Computed values

CeF6Ra (space group R-3m, #166); DFT (r2SCAN); formation energy from the elements: -4.02 eV atom⁻¹
K2S2Zn (space group Ibam, #72); DFT (r2SCAN); formation energy from the elements: -1.27 eV atom⁻¹